At the DFT-r2SCAN level, triclinic Li$_{2}$Ca$_{2}$P$_{6}$O$_{18}$·8H$_{2}$O in No. 2 shows a rate of change of the band gap with pressure of 96.3 meV/GPa, a calculated change in band gap per unit volumetric strain of -3.50 eV, a calculated V(∂E$_{g}$^dir/∂V) of -3.54 eV and a bulk modulus −V(∂P/∂V) of 36.4 GPa.
According to r2SCAN+rVV10, trigonal Bi$_{2}$Sn$_{2}$Te$_{5}$ in No. 164 has a rate of change of the band gap with pressure of -102 meV/GPa, a calculated change in band gap per unit volumetric strain of 3.40 eV, a calculated V(∂E$_{g}$^dir/∂V) of 3.40 eV and a bulk modulus −V(∂P/∂V) of 33.2 GPa.
At the DFT-r2SCAN level, monoclinic KYb(CO$_{3}$)$_{2}$ in No. 15 shows a rate of change of the band gap with pressure of 43.7 meV/GPa, a calculated change in band gap per unit volumetric strain of -2.61 eV, a calculated V(∂E$_{g}$^dir/∂V) of -2.47 eV, a d(log moment)/d(log volume) of 0.04 and a bulk modulus −V(∂P/∂V) of 59.7 GPa.
At the r2SCAN+rVV10 level, triclinic C$_{3}$H$_{4}$KN$_{3}$OS$_{3}$ in No. 2 shows a rate of change of the band gap with pressure of -100 meV/GPa, a calculated change in band gap per unit volumetric strain of 1.66 eV, a calculated V(∂E$_{g}$^dir/∂V) of 1.66 eV and a bulk modulus −V(∂P/∂V) of 16.6 GPa.
At the DFT-r2SCAN level, KLaFe(CN)6 in P-31c shows a rate of change of the band gap with pressure of 113 meV/GPa, a calculated change in band gap per unit volumetric strain of -3.43 eV, a calculated V(∂E$_{g}$^dir/∂V) of -3.42 eV and a bulk modulus −V(∂P/∂V) of 30.4 GPa.
According to DFT-r2SCAN, monoclinic Ca$_{2}$InSbO$_{6}$ in No. 12 has a rate of change of the band gap with pressure of 64.1 meV/GPa, a calculated change in band gap per unit volumetric strain of -10.1 eV, a calculated V(∂E$_{g}$^dir/∂V) of -8.76 eV and a bulk modulus −V(∂P/∂V) of 158 GPa.
At the DFT-r2SCAN level, monoclinic Ca$_{2}$InNbO$_{6}$ in No. 14 shows a rate of change of the band gap with pressure of 25.0 meV/GPa, a calculated change in band gap per unit volumetric strain of -4.05 eV, a calculated V(∂E$_{g}$^dir/∂V) of -4.08 eV and a bulk modulus −V(∂P/∂V) of 162 GPa.
According to r2SCAN+rVV10, SrTe3S6 in Cmc21 has a rate of change of the band gap with pressure of -66.5 meV/GPa, a calculated change in band gap per unit volumetric strain of 1.60 eV, a calculated V(∂E$_{g}$^dir/∂V) of 1.10 eV and a bulk modulus −V(∂P/∂V) of 24.1 GPa.